[r2SCAN+rVV10 with PBEsol's Born charges and ε∞] anatase-type TiO2 containing 2 oxygen vacancies and 4 Ti-site Al for every 16 formula units, most stable of the configurations tested, unstressed P-1 structure, axes as in ideal anatase with a ≤ b, single-domain constant-strain values at 0 K (remark: this method missed its lab check; a lower form of the anatase cell exists): avg. static dielectric constant κ = 18.6, zero-frequency relative permittivity along a = 17.5, static ε_r along b = 21.1, c-axis static κ = 17.3
[r2SCAN+rVV10] polar orthorhombic (Pca21) ZrO2 with Lu on 6.25% of the cation sites and compensating vacancies on 1.56% of the O sites, (001) film, -2% biaxial strain, one Zr30Lu2O63 SQS (remark: not checked against measurements): mean static relative permittivity at constant strain = 23.5, clamped out-of-plane dielectric constant of the film (static) = 27.1, one third of the trace of the optical dielectric tensor = 4.99, static dielectric constant for E ∥ a (long axis), clamped cell = 19.7, ε_22(0), electronic plus ionic, at fixed strain = 23.7, clamped static relative permittivity along the polar axis c = 27.1
[HSE06 hybrid DFT] monoclinic (P21/c) Hf0.5Zr0.5O2 with Sb on 12.5% of the cation sites and compensating vacancies on 3.12% of the O sites, stress-free, one quasi-random Hf14Zr14Sb4O62 cell: mean static relative permittivity at constant strain = 22.1, lowest principal static κ at fixed strain = 18.0, middle principal static relative permittivity at fixed strain = 22.2, largest principal low-frequency dielectric constant, clamped (fixed strain) = 26.0
[DFT-LDA] P21/c monoclinic phase of Hf0.5Zr0.5O2 with Ga dopants at 6.25% of cation sites and charge-neutralizing O vacancies at 1.56% of sites, Hf15Zr15Ga2O63 SQS supercell, one configuration, matched to the polar phase's (111) plane at +2% biaxial strain, own lowest-energy orientation (remark: not checked against measurements): mean static relative permittivity at constant strain = 20.3, static ε^S_33 in the film frame, long axis at ~55° and twofold axis at ~55° to the film normal, normal within the obtuse monoclinic angle = 20.7, one third of the trace of the optical dielectric tensor = 5.25, lowest principal static κ at fixed strain = 18.8, middle principal static relative permittivity at fixed strain = 20.5, largest principal low-frequency dielectric constant, clamped (fixed strain) = 21.8
[r2SCAN+rVV10] polar o-ZrO2 with 6.25% of the cations replaced by Ge, (111) film, 0% biaxial strain, one Zr30Ge2O64 SQS (remark: not checked against measurements): mean static relative permittivity at constant strain = 26.6, clamped out-of-plane dielectric constant of the film (static) = 27.9, one third of the trace of the optical dielectric tensor = 4.99, static dielectric constant for E ∥ a (long axis), clamped cell = 20.4, ε_22(0), electronic plus ionic, at fixed strain = 28.9, clamped static relative permittivity along the polar axis c = 30.5
[DFT (PBEsol)] Hf0.5Zr0.5O2 in the polar orthorhombic Pca2_1 structure with Ca replacing 3.12% of the cations and O vacancies on 1.56% (compensating) and 3.12% (uncompensated) of the O sites, 0 GPa, Zr16Hf15CaO61 quasirandom supercell, single configuration (remark: not checked against measurements): mean static relative permittivity at constant strain = 25.2, one third of the trace of the optical dielectric tensor = 5.86, static dielectric constant for E ∥ a (long axis), clamped cell = 21.8, ε_22(0), electronic plus ionic, at fixed strain = 27.3, clamped static relative permittivity along the polar axis c = 26.7
[r2SCAN+rVV10] tetragonal (P42/nmc) Hf0.5Zr0.5O2 with Eu on 6.25% of the cation sites and compensating vacancies on 1.56% of the O sites, stress-free, one quasi-random Hf15Zr15Eu2O63 cell (remark: this method missed its lab check): mean static relative permittivity at constant strain = 41.9, lowest principal static κ at fixed strain = 21.3, middle principal static relative permittivity at fixed strain = 43.9, largest principal low-frequency dielectric constant, clamped (fixed strain) = 60.4
[r2SCAN+rVV10] monoclinic (P21/c) HfO2 with Al on 6.25% of the cation sites, compensating vacancies on 1.56% of the O sites and uncompensated vacancies on 1.56% of the O sites, stress-free, one quasi-random Hf30Al2O62 cell (remark: not checked against measurements): mean static relative permittivity at constant strain = 17.1, one third of the trace of the optical dielectric tensor = 4.62, lowest principal static κ at fixed strain = 14.4, middle principal static relative permittivity at fixed strain = 17.6, largest principal low-frequency dielectric constant, clamped (fixed strain) = 19.3
[DFT-LDA] HfO2 in the tetragonal P42/nmc structure with Al replacing 18.8% of the cations, charge-balanced by vacancies on 4.69% of the O sites, 0 GPa, Hf26Al6O61 quasirandom supercell, single configuration (remark: the same calculation in r2SCAN+rVV10 missed its lab check; the tetragonal cell is distorted, and is tetragonal only on average): mean static relative permittivity at constant strain = 24.1, lowest principal static κ at fixed strain = 18.8, middle principal static relative permittivity at fixed strain = 23.9, largest principal low-frequency dielectric constant, clamped (fixed strain) = 29.7
[DFT (PBEsol)] polar orthorhombic (Pca21) HfO2 with Pr on 6.25% of the cation sites and compensating vacancies on 1.56% of the O sites, 0 GPa, Hf30Pr2O63 quasirandom supercell, single configuration: mean static relative permittivity at constant strain = 23.0, static dielectric constant for E ∥ a (long axis), clamped cell = 20.5, ε_22(0), electronic plus ionic, at fixed strain = 24.8, clamped static relative permittivity along the polar axis c = 23.8
[r2SCAN meta-GGA] vacancy-compensated, anion-doped Pca2₁ HfO2 with N on 3.12% of anion sites and 1.56% of O sites empty, +2% biaxially strained (111) film, modeled with a cell of Hf32O61N2 (remark: not checked against measurements): mean static relative permittivity at constant strain = 24.2, clamped out-of-plane dielectric constant of the film (static) = 22.0, one third of the trace of the optical dielectric tensor = 4.76, static dielectric constant for E ∥ a (long axis), clamped cell = 20.8, ε_22(0), electronic plus ionic, at fixed strain = 25.6, clamped static relative permittivity along the polar axis c = 26.3
[r2SCAN meta-GGA] monoclinic (P21/c) ZrO2, clamped to the polar phase's (001) plane at +2% biaxial strain, in its own lowest orientation (remark: not checked against measurements): mean static relative permittivity at constant strain = 20.0, clamped static ε_⊥ with the long axis and the twofold axis in-plane = 22.6, one third of the trace of the optical dielectric tensor = 4.84, lowest principal static κ at fixed strain = 16.8, middle principal static relative permittivity at fixed strain = 20.4, largest principal low-frequency dielectric constant, clamped (fixed strain) = 22.7
[DFT-LDA] anatase cell of 8 TiO2 units with erbium replacing 1 of the titanium atoms and 1 H in the interstices, lowest-energy configuration found, relaxed to zero stress, space group P1, parent anatase axes with a ≤ b, single domain at 0 K and constant strain (remark: the same calculation in r2SCAN+rVV10 missed its lab check; functionals disagree over twofold along one direction; functionals disagree on whether it's polar; the cell is polar, so this may be a frozen ferroelectric's response): avg. static dielectric constant κ = 35.1, zero-frequency relative permittivity along a = 35.5, static ε_r along b = 46.5, c-axis static κ = 23.2
[DFT (PBEsol)] Hf0.5Zr0.5O2 in the tetragonal P42/nmc structure with La replacing 12.5% of the cations, charge-balanced by vacancies on 3.12% of the O sites, Hf14Zr14La4O62 SQS supercell, one configuration, matched to the polar phase's (111) plane at -2% biaxial strain, own lowest-energy orientation (remark: the same calculation in r2SCAN+rVV10 missed its lab check; the tetragonal cell is distorted, and is tetragonal only on average): mean static relative permittivity at constant strain = 30.7, static ε^S_33 in the film frame, fourfold axis at ~55° to the film normal = 33.4, lowest principal static κ at fixed strain = 25.8, middle principal static relative permittivity at fixed strain = 31.9, largest principal low-frequency dielectric constant, clamped (fixed strain) = 34.4
[HSE06 hybrid DFT] Hf0.25Zr0.75O2 in the tetragonal P42/nmc structure with Sc replacing 6.25% of the cations, charge-balanced by vacancies on 1.56% of the O sites, 0 GPa, Zr23Hf7Sc2O63 quasirandom supercell, single configuration (remark: the same calculation in r2SCAN+rVV10 missed its lab check): mean static relative permittivity at constant strain = 50.1, lowest principal static κ at fixed strain = 19.3, middle principal static relative permittivity at fixed strain = 65.4, largest principal low-frequency dielectric constant, clamped (fixed strain) = 65.7
[r2SCAN meta-GGA] P21/c-phase ZrO2 with 6.25% of cation sites Y, 3.12% of cation sites Ti and 1.56% of O sites vacant to compensate charge, 0 GPa, Zr29Y2TiO63 quasirandom supercell, single configuration: mean static relative permittivity at constant strain = 20.1, lowest principal static κ at fixed strain = 17.3, middle principal static relative permittivity at fixed strain = 20.7, largest principal low-frequency dielectric constant, clamped (fixed strain) = 22.3